r²SCAN predicts that ordered Ta0.6Nb0.4N (Amm2) (+1% isotropic strain within the (001) plane) has a calculated band gap of 0.00 eV.
PBE predicts that Hf2SnO6 (I4/mmm) (remark: doubtful: it includes the strain energy of another functional's geometry) has an E_f of -2.82 eV atom⁻¹.
PBE+D3(BJ) predicts that PbCdSeTe (R3m) (remark: without LO-TO splitting) has a highest optical phonon frequency at Γ of 176 cm-1.
PBE+D3(BJ) predicts that LiPO2H2 (C2/m) has a direction-averaged hole mass mh (harmonic mean) of 3.443 m₀.